Task: estimate the r2SCAN meta-GGA result for Rh2AuAl3 in P4/mmm.
Answer: reflectance trough wavelength 550 nm and dip reflectance 44 %